DFT results

formula, space group, system, theory, remark, result
gaseous MoH2F2, -, name: difluorodihydridomolybdenum, ωB97X-D3(BJ), a ground state's spin is unsure, distance between the central Mo atom and a coordinating H atom 1.676 Å; distance between the central Mo atom and a coordinating F atom 1.844 Å; θ_F-Mo-F 122 °; fluorine–molybdenum–hydrogen angle 110 °; θ_H-Mo-H 91 °
wurtzite Al0.67Sc0.33N with 16.7% La on the cation sublattice, -, "(0001) film at -1% biaxial strain, one quasi-random Al24Sc16La8N48 cell, lowest unconstrained path found for polarization reversal in 48 formula units", HSE06 on r2SCAN+rVV10 geometries, not checked against measurements, ferroelectric switching energy barrier 31.7 meV per formula unit
"In-Ga-Zn oxide (amorphous, 1:3:2 metal atomic ratio)", -, "In atom (bonded to 6 O; 3.14 Å from the defect) at interstitial H (charge -1; as H on metal; nearest metals Zn at 1.7 Å, Zn at 1.7 Å, Zn at 2.4 Å, Zn at 3.1 Å and In at 3.1 Å)", LAK on r2SCAN geometries, "such values missed their lab check, which had only other elements; a learned potential made the glass; usually not the lowest form at this charge", QCC C_Q for In-115 -207 MHz
Hf2Ga3, Fdd2, "r2SCAN structure, axes c < a < b", r2SCAN meta-GGA, -, "specific Sharvin conductance, (001) plane 0.501 ×10¹⁵ S/m²; specific Sharvin conductance, (100) plane 0.354 ×10¹⁵ S/m²; specific Sharvin conductance, (010) plane 0.334 ×10¹⁵ S/m²; specific Sharvin conductance, (110) plane 0.349 ×10¹⁵ S/m²; specific Sharvin conductance, (101) plane 0.465 ×10¹⁵ S/m²; specific Sharvin conductance, (011) plane 0.480 ×10¹⁵ S/m²"
Ni(CH2CHCH) adsorbed on Al/Ni-terminated NiAl(110), -, -, rev-vdW-DF2, -, largest C-C bond length inside the adsorbate 1.46 Å
SiO2, P3_121, "α-quartz structure, in biaxial tension in (11-20), equal strains in the plane, free along its normal", RPBE, not checked against measurements; in r2SCAN an instability sets in before the peak; the crystal gives way abruptly, first-peak true stress of the perfect crystal in biaxial tension 35.5 GPa; biaxial engineering strain at peak stress 22 %
low-density non-crystalline InGaZnO4 (mass density 5.24 g/cm³), -, "Ga atom (bonded to 4 O at 1.81 to 1.89 Å), defect-free, quenched sample 6", LAK on r2SCAN geometries, such values missed their lab check; a learned potential made the glass, C_Q (e²qQ/h) of ⁷¹Ga 13.7 MHz
free-standing (100) slab of polar orthorhombic (Pca21) ZrO2 with 6 cation layers, -, "polar axis c, 1×2 cell, bare", r2SCAN+rVV10, not checked against measurements, "average Bader charge per cation in cation layer 1 from each surface, both sides averaged 2.60 e; average Bader charge per cation in cation layer 2 from each surface, both sides averaged 2.67 e; average Bader charge per cation in cation layer 3 from each surface, both sides averaged 2.68 e"
gas-phase reaction LaCl2(OMe) → LaCl2 + OMe, -, -, ωB97M(2)//PBE0-D3(BJ), not checked against measurements, bond strength as the dissociation enthalpy at T = 298 K 487.5 kJ/mol
"silicon dangling bond with two N neighbors and one O neighbor, near the interface between Si(001) and Si4O5N2", -, "1.9 Å into the amorphous Si4O5N2 from interface 1, total charge 0, reaction: Si• + H2 → Si-H + H", HISS + transition-state theory with a kT/h prefactor, one path at one site in one model; not checked against measurements, "log10(kf/s⁻¹) with zero-point energy correction at 125 °C 6.2; log10(kf/s⁻¹) with zero-point energy correction at 400 °C 9.2; log10 k_−1 (k_−1 in s⁻¹, reverse step, ZPE-corrected) at 125 °C 10.3; log10 k_−1 (k_−1 in s⁻¹, reverse step, ZPE-corrected) at 400 °C 11.6"
adlayer of CH3 on the Si-terminated (111) surface of CoSi2, -, 1.12 nm² cell, rev-vdW-DF2, "not checked against measurements; at best metastable in rev-vdW-DF2; a forced packing, past saturation", "average chemisorption or physisorption energy per adsorbate at 12.6 per nm², negative if bound -1.42 eV"
first transition state in the aqueous cleavage of the Si-N bond of Si(OH)3-NH2 (a cluster model of silicon nitride) by acid hydrolysis with H3O⁺, -, "4 further explicit waters, etchant at 1 mol/L, associative path; at this point: Si-O forms", B3LYP-D4/C-PCM, -, Si-N bond distance (bond to the leaving group) 1.863 Å; magnitude of the imaginary wavenumber 60 cm⁻¹; internuclear distance of the nascent Si–O bond 2.433 Å; angle θ between the incipient bond and the bond to the leaving group (LG) 173 °
bare AlN(10-10), -, "surface Al atom (bonded to 3 N, and to Cl of the adsorbate; level with the adsorbate-free surface's top heavy atom; Al-N 1.79 to 1.92 Å, Al-adsorbate Cl 2.51 Å) beside reacted AlCl3 (split into AlCl2 (on Al and N) and Cl (on Al)), coverage 1.08 per nm²", r2SCAN on r2SCAN+rVV10 geometries, other products may be lower, "Bader charge on Al in the ground state 2.38 e; net Bader charge of the core-ionized aluminum atom, core-hole charge included 2.53 e"
amorphous AlF3, -, "reaction Al* + F* + SiH4(g) → AlH* + SiH3F(g) at a top Al atom (originally bonded to 5 F), 1.39 nm² cell", ωB97M-V//r2SCAN+rVV10, not checked against measurements; one site of one small amorphous model, reaction energy ΔE for taking up the ligand 0.58 eV
tetragonal PbTiO3, P4mm, "Nb on Ti's site, with the pure elements as reservoirs", rev-vdW-DF2 with HSE06 band edges, not checked against measurements, defect formation energy with EF halfway between the VBM and CBM 0.80 eV; most stable charge state with the Fermi level at midgap 1 e
clean (001) surface of GaAs in the c(4×4)β structure, -, "reaction H2(g) → H* + H* (dissociative adsorption) at the two atoms of one dimer (bare As and bare As), the dimer is the middle one of its block, 1.28 nm² cell", transition-state theory on rev-vdW-DF2//r2SCAN+rVV10, r2SCAN+rVV10 missed its lab check on barriers, "log10(rate/s⁻¹) per free site from the gas at 1 Torr, 400 °C -11.1; log10(rate/s⁻¹) per free site from the gas at 1 Torr, 550 °C -8.3; log10(rate/s⁻¹) per free site from the gas at 1 Torr, 700 °C -6.4"
sublimation of 2 mol of solid BiI3 to 1 mol of gaseous Bi2I6, -, "layered structure, space group R-3, 2 formula units per primitive cell", r2SCAN-D4//rev-vdW-DF2, the same calculation in rev-vdW-DF2 missed its lab check on differences between like compounds, static-lattice sublimation energy 219.2 kJ/mol; Δ_subH at 298 K 214.3 kJ/mol
excess Na atom in non-crystalline Si4O5N2, -, Fermi level at mid-gap, DD-PBE0 on r2SCAN geometries, not checked against measurements; a learned potential made the glass, equilibrium charge state 1 e
C11b WSi2, -, r2SCAN structure, PBEsol + Boltzmann transport with a constant relaxation time, the same calculation in r2SCAN missed its lab check on Hall coefficients for a constant mean free path, initial slope dρ_H/dB of the ordinary Hall resistivity for B ∥ a at 295 K (negative if electron-like) -7.27 ×10⁻¹⁰ m³/C; normal Hall coefficient at 295 K in a weak magnetic field parallel to c (negative for n-type conduction) 35.6 ×10⁻¹⁰ m³/C; orientationally averaged weak-field ordinary Hall coefficient at 295 K 7.03 ×10⁻¹⁰ m³/C
VSi2, P6_222, Si–vacancy pair on the V sublattice, r2SCAN + transition-state theory with r2SCAN vibrations, this method missed its lab check on diffusion in compounds; a lower path may exist; uses lower magnetic states in which it wasn't relaxed, "lg D of the defect itself, ⊥ c, 300 °C, D in cm² s⁻¹ -41.0"
"W (110), bare", -, "MoCl5 adsorbed on a full inhibitor layer of butyl(dimethylamino)dimethylsilane (bound by SiMe2(nBu)(NMe2) → SiC8H20N* + ½ H2; 2.0 per nm²), less one molecule per cell,, 1.48 nm² cell", r2SCAN+rVV10, not checked against measurements, energy change on adsorption of the intact molecule (negative if bound) -6.71 eV
Re, P6_3/mmc, Si substituting for Re at the I2 intrinsic stacking fault on (0001), r2SCAN meta-GGA, not checked against measurements; the reference site may not be converged, "E_seg at the site nearest the fault plane, negative for binding 0.327 eV; segregation energy at the lowest-energy site near the fault (negative = bound) 0.022 eV"
bare (101) surface of anatase TiO2, -, "ordered monolayer of the phosphonic acid C2H7O3P (R-PO(OH)2 → RPO3H* + H*, R = ethyl, H* on a surface anion), 3.45 molecules per nm², 2 per cell", r2SCAN+rVV10 on rev-vdW-DF2 geometries, this kind of calculation missed its lab check; such changes were mostly too negative, WF shift vs. uncoated substrate (flat-band vacuum-level step) -1.49 eV
gas-phase electron-impact dissociative ionization GaH(OH)2 + e⁻ → H⁺ + Ga(OH)2 + 2e⁻, -, -, B2GP-PLYP-D3(BJ)//ωB97X-D3(BJ), not checked against measurements, thermochemical onset at 0 K 16.89 eV